crystal & symmetry & case & method & formation energy [eV per atom] & experimental value \\
\hline
Zn16ReP7N24 & P1 & without spin polarization & r²SCANh & -0.44 & - \\
Cr4C3N & Pmm2 & - & DFT (r2SCAN) & -0.11 & - \\
Ti7N8 & Cmmm & - & DFT (r2SCAN) & -1.83 & - \\
TaNi2Pd & P4mm & - & DFT (r2SCAN) & -0.34 & - \\
CsPd9Te4 & I4/mcm & - & DFT (r2SCAN) & -0.27 & - \\
PbO2 (lead(IV) oxide) & Pm & - & DFT (r2SCAN) & -0.89 & PbO2 (β, P42/mnm): formation enthalpy -66.12 kcal/mol (298 K) \\
NaPtRhO4 & P2/m & no spin & DFT (r2SCAN) & -1.03 & - \\
ordered Sn0.875Ge0.125O2 & Immm & - & DFT (r2SCAN) & -1.84 & - \\